crystal; system; functional; remark; XPS chemical shift of Ti 2p3/2 from the substrate component [eV]; Ti 2p3/2 initial-state shift vs. the substrate line [eV]; core-hole screening contribution to the Ti 2p3/2 BE shift relative to the substrate signal [eV]
bare anatase TiO2(101); "surface Ti atom (bonded to 5 O, and to O of the adsorbate; 0.7 Å below the adsorbate-free surface's top heavy atom) beside intact adsorbed CF3COOH, coverage 0.86 per nm²"; r2SCAN ΔSCF on r2SCAN+rVV10 geometries; "its lab check passed, but had no case like this; less sure for a transition metal in a compound"; 0.12; -0.09; 0.21